ordered AlIn1.5Ga0.5NAs2 (space group Cm) | r²SCAN | mean In NN distance: 2.327 Å | mean Al NN distance: 2.058 Å